- Ca<sub>2</sub>Rh intermetallic (Fm-3m, no. 225): r²SCAN phonon cutoff frequency 230 cm^-1, phonon band center 124 cm^-1, Debye temp. (from avg. phonon frequency) 238 K, largest phonon DOS gap 0 cm^-1, zero-point energy 23.1 meV atom⁻¹, constant-volume specific heat capacity at 298 K 0.395 J g⁻¹ K⁻¹